Computed values

SiH3SiH2 adsorbed on the CH2CHCH2-precovered Si-terminated NiSi2(111) surface (5.2 CH2CHCH2/nm²) (1.15 nm² cell) was studied in rev-vdW-DF2 (remark: the surface itself rearranges; the layer rearranges into a higher form than its reference, and a lower one may exist; the layer has a lower arrangement that the search missed; the search may have missed a lower arrangement of the layer), where its minimum Si-Si bond length between adsorbate and surface equals 2.32 Å, its nearest-neighbour Si_ads–Ni_surf distance equals 2.67 Å, its nearest-neighbour H_ads–Ni_surf distance equals 1.66 Å, its r_max(Si–H), adsorbate-internal bonds equals 1.59 Å and its intra-adsorbate Si–Si bond length equals 2.37 Å.